Q: What does r²SCAN give for the (331) surface of LiPdBi in F-43m?
A: The surface energy is 0.71 J m⁻².

Task: estimate the r²SCAN result for the (010) surface of ZnBe2S3 in Cmc21.
Answer: surface energy 0.58 J m⁻²

Task: estimate the r²SCAN+rVV10 result for the (11-1) surface of Rb3GdBr6 in C2.
Answer: surface energy 0.21 J m⁻²

Task: estimate the r²SCAN+rVV10 result for a triclinic Ga3Mo(NO2)4(NO3)16(0 0 1) slab in P1 (remark: perhaps lowered by a distortion).
Answer: surface energy 0.19 J m⁻²

Q: What does r²SCAN give for the (101) surface of CdHf2N3 in Pnma?
A: The surface energy is 0.96 J m⁻².

Q: What does r²SCAN give for a hexagonal PrPt4B(10-12) slab in P6/mmm?
A: The surface energy is 1.59 J m⁻².

Q: What does r²SCAN give for a cubic Sc4Mg3Cu(2 1 1) slab in Im-3m?
A: The surface energy is 1.18 J m⁻².

Task: estimate the r²SCAN+rVV10 result for the (100) surface of Zr3SiO8 in I-42m.
Answer: surface energy 1.74 J m⁻²